MoVS3Se [Pmm2], Bi substituting for S (site 2 of 3), 1 in 12 by HSE06+D3(BJ) (remark: doubtful: this method may have relaxed the cell to another structure than the given one) -> density of states within about 0.4 eV of the Fermi energy 0.248 states/eV per atom
tetragonal BaIr4Ge6 [#121] by SevenNet-0 (machine-learned potential) -> minimum optical phonon frequency ω_min at the Γ point (imaginary modes negative) 49.04 cm-1
HfNiAl5 [P4/mmm], Sc substituting for Hf, 1 in 4 by DFT-PBEsol -> substitution energy E_sub -0.47 eV
ScAg8 [I4/mmm] by DFT-HSE06 -> calculated band gap 0.00 eV
monoclinic La6GeTe5 [#12], Se_{Te} center (site 3 of 3), substitution level 1/15 by PET-OMAD-S (machine-learned potential) -> substitution energy E_sub -0.83 eV
tetragonal ScPd5Sb [#123], neutral Vac_{Pd} center (12-fold site), 28-atom cell, chemical potentials of the pure elements by DFT-PBEsol -> formation energy 2.25 eV
trigonal Cs2LiCrBr6 [#164], (10-10)-oriented surface, film thickness 19.3 Å by DFT-PBEsol -> ionization potential 5.12 eV
ZrSn2Se6, ultrathin sheet by DFT-PBEsol -> ionization potential 6.05 eV
calcium titanate-type magnesium aluminate, Ag_{Mg} center, substitution level 1/10 by GW (G0W0 from r²SCAN) -> calculated max. energy gap near E_F 3.537 eV, calculated highest occupied to lowest unoccupied eigenvalue gap 3.257 eV
monoclinic Cd4ZnTe5 [#8], neutral Vac_{Cd} center (site 1 of 4), 30-atom cell, chemical potentials of the pure elements by DFT-HSE06 (remark: doubtful: it includes the strain energy of another functional's geometry) -> formation energy 3.47 eV
Bi6Sb6O6AsS11 [Cmm2] by rVV10 (remark: doubtful) -> largest local magnetic moment (spin contribution) 0.058 μ_B
tetragonal Ir8Cu [#139], (110)-oriented surface, film thickness 22.9 Å by DFT-HSE06 -> workfunction 5.72 eV
triclinic Ga4Al2PBi3Sb2 [#1] by DFT-r2SCAN -> D_calc 5.934 g/cm³, average nearest-neighbor distance 2.567 Å, cell parameter a 7.485 Å, cell parameter along the b axis 7.486 Å, lattice constant c 8.319 Å, mean interatomic distance between antimony and its 4 nearest neighbouring atoms 2.660 Å
monoclinic Ga2SeS [#8], ultrathin sheet, layer count 2 by PBEsol+D3(BJ) (remark: doubtful) -> ionization potential 5.57 eV
orthorhombic RuPdO4 [#65] by DFT-r2SCAN -> cell parameter a 6.339 Å, cell parameter along the b axis 6.388 Å, lattice constant c 3.154 Å, D_calc 7.059 g/cm³, average nearest-neighbor distance 1.933 Å, smallest interatomic separation 1.880 Å
orthorhombic Ga7P3As4 [#44] by DD-r²SCANH -> calculated max. energy gap near E_F 1.946 eV, calculated highest occupied to lowest unoccupied eigenvalue gap 1.946 eV
tetragonal In5P2As3 [#119], (100)-oriented surface, film thickness 6.4 Å by DFT-HSE06 -> CBM depth below vacuum 4.33 eV
monoclinic LaRhSn2 [#12], Ba_{La} center (14-fold site), substitution level 1/8 by r²SCAN+SOC (remark: doubtful: it includes the strain energy of another functional's geometry) -> substitution energy E_sub 0.73 eV
orthorhombic BaDy2NiO5 [#71], (100)-oriented surface, film thickness 5.6 Å by DFT-PBEsol -> CBM depth below vacuum 2.80 eV
tetragonal WCr4 [#87], neutral W_{Cr} center, calculated in a cell of 25 atoms by SCAN -> density of states within about 0.4 eV of the Fermi energy 0.648 states/eV per atom
orthorhombic Na4Ag2SbBi [#38] by DFT (LDA) -> calculated max. energy gap near E_F 0.470 eV, calculated highest occupied to lowest unoccupied eigenvalue gap 0.470 eV
tetragonal ZrTiSn [#139], (100)-oriented surface, film thickness 4.0 Å by DFT-PBEsol -> surface energy 1.91 J/m2
tetragonal Mg5RhAg [#123], Pd_{Rh} center, substitution level 1/4 by DFT-r2SCAN -> density of states within about 0.4 eV of the Fermi energy 0.394 states/eV per atom
SrCu2O4 [I41/a], Pt substituting for Cu, 1 in 8 by DFT-PBEsol -> total spin magnetic moment of the cell 1 μ_B, largest local magnetic moment (spin contribution) 0.362 μ_B
orthorhombic HgZn4Te5 [#44], (100)-oriented surface, film thickness 6.5 Å by DFT-HSE06 -> calculated band gap 2.32 eV
MgCd5Te6 [Cm], (010) surface, 13.7 Å film by BLYP (remark: doubtful: it includes the strain energy of another functional's geometry) -> surface energy 0.16 J/m2
monoclinic BaZnP [#12], (010)-oriented surface, film thickness 12.5 Å by DFT-PBEsol -> calculated band gap 0.23 eV
monoclinic AgBO2 (silver metaborate) [#15], (001)-oriented surface, film thickness 9.5 Å by DFT (LDA) -> CBM depth below vacuum 4.76 eV
orthorhombic LaPSe [#62], (010)-oriented surface, film thickness 11.6 Å by DFT-PBEsol -> surface energy 1.04 J/m2
Ti2Ag [I4/mmm], Sn substituting for Ti, 1 in 18 by optPBE-vdW -> density of states within about 0.4 eV of the Fermi energy 0.874 states/eV per atom
Cu3Ge [P63/mmc], Ni substituting for Cu, 1 in 18 by DFT (LDA) -> density of states within about 0.4 eV of the Fermi energy 0.313 states/eV per atom
orthorhombic Ti2AlO5 [#63], (001)-oriented surface, film thickness 19.3 Å by BLYP+U (remark: doubtful: it includes the strain energy of another functional's geometry) -> surface energy 1.31 J/m2